First-principles data

spinel MgSc₂Se₄ in Fd3̄m, no. 227, ion: Mg, by: vacancy, directions: 1; a learned potential (on structures that it relaxed and DFT didn't); migration barrier for Mg by vacancies along the easiest path, by a learned potential 0.42 eV